Calculated properties

When a shorted capacitor of polar (Pca21) Hf0.5Zr0.5O2 (001) between RuAl(110) electrodes (8 cation planes thick, ordered alloy, CsCl-type RuAl strained to fit the film, abrupt single-domain model, polarization counted from cubic fluorite, with 1/2 O added and 1/2 H added for each outermost cation at its top interface, polarized away from the top interface) is calculated with PBEsol on r2SCAN+rVV10 geometries (remark: not checked against measurements; includes any change in the interface's reconstruction), the energy change from the stoichiometric interface (relative to O2 and H2 at 0 K, uncorrected) is -3.93 eV per OH added. When a shorted FeCAP made of (001)-oriented Pca21 HfO2 and W(110) electrodes (8 cation planes thick, bcc W strained to fit the film, abrupt single-domain model, polarization counted from cubic fluorite, with 1/2 O added and 1/2 H added for each outermost cation at its top interface, polarized away from the top interface) is calculated with PBEsol on r2SCAN+rVV10 geometries (remark: not checked against measurements; includes any change in the interface's reconstruction), the energy change from the stoichiometric interface (relative to O2 and H2 at 0 K, uncorrected) is -4.43 eV per OH added. We ran LDA on r2SCAN+rVV10 geometries on the short-circuited TiN(111)/Pca2_1-Hf0.5Zr0.5O2(001)/TiN(111) heterostructure with each electrode terminated by its Ti plane (8 cation planes thick, ordered alloy, rock-salt TiN strained to fit the film, abrupt single-domain model, polarization counted from cubic fluorite, with 1/2 O added and 1/2 H added for each outermost cation at its top interface, polarized toward the top interface) (remark: not checked against measurements; the reference film became distorted at an interface; includes any change in the interface's reconstruction) and found that its energy change from the stoichiometric interface (relative to O2 and H2 at 0 K, uncorrected) is -6.43 eV per OH added.